Calculated properties

Calculations on a neutral N vacancy in CuAu-ordered GaAlN2 (P-4m2) (32-atom cell, from the pure elements) with PET-OMat-S (machine-learned potential) yield a defect formation energy of 3.47 eV.
With PW91, we obtain for a neutral lithium vacancy in ferroelectric LiNbO₃ (R3c) (40-atom cell, from the pure elements) (remark: doubtful: it includes the strain energy of another functional's geometry) a defect formation energy of 5.19 eV.
Calculations on a neutral Si vacancy in Pt3Pd3GeSi2 (P31m) (27-atom cell, from the pure elements) with PET-OMAD-S (machine-learned potential) yield a defect formation energy of 3.03 eV.
With PBEsol, we obtain for a neutral Ga vacancy (site 2 of 2) in ScInGa2O6 (R3) (40-atom cell, from the pure elements) a defect formation energy of 9.13 eV.
With SevenNet-l3i5+D3(BJ) (machine-learned potential), we obtain for a neutral Si-on-Sn antisite in HfSnSi2O8 (I-4m2) (48-atom cell, from the pure elements) a defect formation energy of -0.27 eV.
With SevenNet-l3i5+D3(BJ) (machine-learned potential), we obtain for a neutral gallium vacancy in 2H-GaS (32-atom cell, Ga-rich) a defect formation energy of 2.93 eV.
With PW91, we obtain for neutral antisite indium on the silver sublattice in Ag4 In1 Y1 (F4̄3m) (24-atom cell, from the pure elements) (remark: doubtful: it includes the strain energy of another functional's geometry) a defect formation energy of 1.13 eV.
Calculations on a neutral Ge-on-Hf antisite (site 2 of 2) in Hf2GeSiO8 (I-4) (24-atom cell, from the pure elements) with PW91 (remark: doubtful: it includes the strain energy of another functional's geometry) yield a defect formation energy of 7.82 eV.
With r²SCAN+D3(BJ)-ATM, we obtain for a neutral oxygen vacancy (next to 1 Hf and 3 Mg) in Hf1 Mg4 O8 Ti1 (C2/m) (28-atom cell, from the pure elements) (remark: doubtful: it includes the strain energy of another functional's geometry) a defect formation energy of 7.10 eV.
With PET-OMat-S+D3(BJ) (machine-learned potential), we obtain for a neutral gallium self-interstitial in Ga4 S3 Se1 (P3m1) (32-atom cell, from the pure elements) a defect formation energy of 1.18 eV.
Calculations on neutral lithium at an interstitial site in Si (54-atom cell, from the pure elements) with PBEsol yield a defect formation energy of 0.10 eV.
With PBEsol, we obtain for neutral antisite tellurium on the lead sublattice in a sheet of C1 Pb1 Si1 Te1 (36-atom cell, from the pure elements) (remark: doubtful) a defect formation energy of -0.05 eV.
Calculations on neutral lithium at an interstitial site in Ge2 Si3 (Cm) (30-atom cell, Si-rich) with LDA (remark: doubtful: it includes the strain energy of another functional's geometry) yield a defect formation energy of 0.01 eV.
Calculations on a neutral selenium vacancy (site 3 of 7) in Ga8 S1 Se7 (P3m1) (48-atom cell, from the pure elements) with PET-OMat-S+D3(BJ) (machine-learned potential) yield a defect formation energy of 2.71 eV.
Calculations on a neutral nitrogen vacancy (site 3 of 8) in Ge1 N8 Si4 Sn1 (Pm) (28-atom cell, from the pure elements) with PBE yield a defect formation energy of 2.63 eV.
Calculations on a neutral Sc-on-Y antisite in YScInN3 (Imm2) (30-atom cell, from the pure elements) with PBEsol yield a defect formation energy of -0.27 eV.
With PBE+D3(BJ), we obtain for a neutral selenium self-interstitial in 1T-TiSe₂ (27-atom cell, Ti-rich) a defect formation energy of 4.30 eV.
With optB88-vdW, we obtain for a neutral zirconium vacancy in Ni5 Zr1 (F4̄3m) (24-atom cell, Zr-rich) (remark: doubtful: it includes the strain energy of another functional's geometry) a defect formation energy of 5.62 eV.
Calculations on neutral oxygen at an interstitial site in C3 Nb1 Ta1 Ti1 (Pm) (24-atom cell, from the pure elements) with PBEsol yield a defect formation energy of 2.08 eV.
With PBE+D3(BJ), we obtain for a neutral tungsten vacancy (site 1 of 4) in S3 Se5 W4 (P3m1) (36-atom cell, from the pure elements) a defect formation energy of 4.86 eV.
With PBE+D3(BJ), we obtain for a neutral selenium vacancy (site 1 of 3) in Nb2 S5 Se3 W2 (P3m1) (36-atom cell, from the pure elements) a defect formation energy of 2.42 eV.
Calculations on a neutral Ar interstitial in PtPdTe4 (P21/c) (24-atom cell, from the pure elements) with PET-MAD-S 1.6 (machine-learned potential) yield a defect formation energy of 3.79 eV.
Calculations on a neutral B interstitial in Hf3Ge2 (P4/mbm) (30-atom cell, Hf-rich) with rev-vdW-DF2 (remark: doubtful: it includes the strain energy of another functional's geometry) yield a defect formation energy of -0.32 eV.
With r2SCAN, we obtain for a neutral silver vacancy in chalcopyrite AgGaS₂ (I4̄2d) (32-atom cell, from the pure elements) a defect formation energy of 1.19 eV.
With PET-OMAD-S (machine-learned potential), we obtain for a neutral nitrogen vacancy (next to 4 Mo and 2 Ti) in Mo1 N2 Ti1 (Pmm2) (32-atom cell, from the pure elements) a defect formation energy of 3.05 eV.
Calculations on a neutral oxygen vacancy (site 1 of 3) in β-K2SO4-type Ba₂SiO₄ (28-atom cell, from the pure elements) with r²SCAN+D4 yield a defect formation energy of 6.25 eV.
Calculations on neutral hydrogen at an interstitial site in Ba3 P4 (Cc) (28-atom cell, P-rich) with MACE-MPA-0 (machine-learned potential) yield a defect formation energy of 0.25 eV.
Calculations on neutral antisite hafnium on the tantalum sublattice (site 1 of 2) in Hf1 Si4 Ta2 Zr1 (Pmm2) (32-atom cell, from the pure elements) with PBE (remark: doubtful: it includes the strain energy of another functional's geometry) yield a defect formation energy of -0.34 eV.
Calculations on a neutral aluminum vacancy in Al1 In3 P2 Sb2 (R3m) (32-atom cell, from the pure elements) with PBEsol (remark: doubtful) yield a defect formation energy of 1.62 eV.
Calculations on a neutral oxygen vacancy (site 1 of 2) in Ba1 O3 Zr1 (I4/mcm) (30-atom cell, from the pure elements) with PBE yield a defect formation energy of 6.36 eV.
With r2SCAN, we obtain for a neutral O interstitial in K2MoO4 (Fd-3m) (28-atom cell, from the pure elements) a defect formation energy of 1.10 eV.
Calculations on a neutral silicon vacancy in Cu1 Ga2 N4 Si1 (P6̄m2) (32-atom cell, from the pure elements) with PBEsol yield a defect formation energy of 7.98 eV.